First-principles data

Within LDA, InGa2TeSe2 (space group No. 156) (under 0.5 GPa pressure) (remark: doubtful: the gap is so narrow that the bands may be crossed or inverted) is found to have a calculated E_g (direct) of 0.085 eV.